Simulation summary

tetragonal BiSbOS<sub>2</sub> (P4/nmm), ε<sub>biax</sub> = -1.5% in the (001) plane; SevenNet-l3i5+D3(BJ) (machine-learned potential); elastic strain energy 5.163 meV atom⁻¹; mean biaxial stress (tension positive) -2.746 GPa
tetragonal Bi<sub>2</sub>O<sub>2</sub>Se (I4/mmm), +3.6% [100]/[001] shear strain; DFT (PBEsol); elastic strain energy 1.482 meV atom⁻¹; σ<sub>shear</sub> 0.738 GPa
trigonal Li<sub>2</sub>Nb<sub>2</sub>Se<sub>3</sub>S (P3m1), uniaxial strain ∥ [11-20]: +3%; r2SCAN meta-GGA; elastic strain energy 7.054 meV atom⁻¹; σ (uniaxial, tension positive) 4.170 GPa
tetragonal K<sub>2</sub>HgSiSe<sub>4</sub> (I-42m), uniaxial strain ∥ [001]: +1.2%; DFT (PBEsol); elastic strain energy 0.814 meV atom⁻¹; σ (uniaxial, tension positive) 0.819 GPa
cubic CdS (F-43m), uniaxial strain ∥ [001]: -1%; DFT (PBEsol); elastic strain energy 0.237 meV atom⁻¹; σ (uniaxial, tension positive) -0.289 GPa
monoclinic IrSbP (P2<sub>1</sub>/c), ε<sub>biax</sub> = +1.5% in the (001) plane; r2SCAN meta-GGA; elastic strain energy 9.773 meV atom⁻¹; mean biaxial stress (tension positive) 5.415 GPa
tetragonal Ga<sub>5</sub>PAs<sub>4</sub> (I-4m2), ε<sub>biax</sub> = +0.8% in the (001) plane; GFN1-xTB (tight binding); elastic strain energy 0.766 meV atom⁻¹; mean biaxial stress (tension positive) 0.663 GPa
trigonal MgIr<sub>2</sub>Sn<sub>2</sub> (P-3m1), ε<sub>biax</sub> = +0.75% in the (11-20) plane; PET-OMat-S (machine-learned potential); elastic strain energy 1.355 meV atom⁻¹; mean biaxial stress (tension positive) 1.504 GPa
rhombohedral MgCN<sub>2</sub> (R-3m), uniaxial strain ∥ [11-20]: -1.6%; DFT (PBEsol); elastic strain energy 1.177 meV atom⁻¹; σ (uniaxial, tension positive) -2.026 GPa
rhombohedral As<sub>2</sub>SSe<sub>2</sub> (R-3m), ε<sub>biax</sub> = -1.5% in the (0001) plane; CHGNet 0.3.0+D3(BJ) (machine-learned potential); elastic strain energy 0.962 meV atom⁻¹; mean biaxial stress (tension positive) -0.451 GPa
Mg2Cd3Se5 (I-4m2), +1% biaxial strain in the (001) plane, other dimensions held; DFT (PBEsol); elastic strain energy 1.785 meV atom⁻¹; mean biaxial stress (tension positive) 1.026 GPa
tetragonal Ba<sub>2</sub>HfSe<sub>4</sub> (I4/mmm), ε<sub>biax</sub> = +0.5% in the (001) plane; PET-OMAD-S+D3(BJ) (machine-learned potential); elastic strain energy 0.583 meV atom⁻¹; mean biaxial stress (tension positive) 0.628 GPa
monoclinic RbSnInBr<sub>4</sub>Cl<sub>2</sub> (C2), ε<sub>biax</sub> = -2.4% in the (001) plane; DFT (PBEsol); elastic strain energy 2.958 meV atom⁻¹; mean biaxial stress (tension positive) -0.527 GPa
h-BN (P6<sub>3</sub>/mmc), +1.5% [11-20]/[1-100] shear strain; r2SCAN+rVV10; elastic strain energy 2.251 meV atom⁻¹; σ<sub>shear</sub> 5.444 GPa
trigonal S (P3<sub>2</sub>21), +1.5% axial strain along [0001] at fixed cross-section; DFT-LDA (remark: doubtful: it relaxed to a cell whose proportions differ from the given one's by over 8%); elastic strain energy 2.171 meV atom⁻¹; σ (uniaxial, tension positive) 2.158 GPa
rhombohedral In<sub>4</sub>AlAs<sub>4</sub>Sb (R3m), +0.75% [1-100]/[11-20] shear strain; PET-MAD-S 1.6+D3(BJ) (machine-learned potential); elastic strain energy 0.109 meV atom⁻¹; σ<sub>shear</sub> 0.184 GPa